DFT results

Calculations on amorphous Hf65Mg27Sr8 oxynitride with 6% N with r2SCAN+rVV10 (remark: a learned potential made the glass; this method failed its lab check; its conductivities tend to be low) yield an Allen–Feldman κ at 600 K of 0.918 W/mK.
With r²SCAN, we obtain for a-Si0.68Li0.32O1.52 (remark: a learned potential made the glass) a static relative permittivity of 5.462.
Calculations on Al10Cu30Ni5Zr55 amorphous alloy with r²SCAN (remark: a learned potential made the glass; this method failed its lab check) yield a combined electronic and vibrational thermal conductivity at 600 K of 9.27 W/mK.
With r2SCAN with HSE06's shift, we obtain for amorphous Ge39Sb28Se33 (remark: a learned potential made the glass) an index of refraction (n) for 1550 nm light of 4.349.
Calculations on interstitial C in amorphous HfSiO4 with HSE (remark: this method missed its lab check; a learned potential made the glass; often inside a band) yield a spread (1σ) across sites of the vertical defect level above Ev for charge 0 to -1 of 0.25 eV.
With r2SCAN+rVV10, we obtain for a-Ge15Se85 (remark: a learned potential made the glass) a mass density ρm of 4.236 g/cm3, an E-modulus of 13.962 GPa, a mean coordination number (MCN) of 2.303, an average bond distance of 2.373 Å and a formation energy E_f of -0.045 eV per atom.
Calculations on Fe40Mo54P6 amorphous alloy with r²SCAN (remark: a learned potential made the glass; some cells are partly ordered) yield a harmonic specific heat at 500 K of 0.320 kJ/(kg K) and a harmonic specific heat at 600 K of 0.322 kJ/(kg K).
Calculations on a-Si0.36Mg0.25La0.24Al0.15OxNy (N/(N+O) = 0.08) with r2SCAN+rVV10 (remark: a learned potential made the glass) yield a mass density ρm of 3.925 g/cm3, an E-modulus of 94.127 GPa, an average coordination number of the cations of 4.962, an average bond distance of 2.050 Å and a formation energy E_f of -3.064 eV per atom.